crystal & space group & case & theory & remark & energy of the overall reaction per atom removed [eV] \\
\hline
PdCl$_{2}$ (bulk) & Pnnm & etch reaction PdCl2(s) + HNMe2(g) → PdCl(NMe2)(g) + HCl(g) & RPBE//r²SCAN+rVV10 & only r2SCAN+rVV10 has a lab check's verdict; another spin state is close in energy & 1.62 \\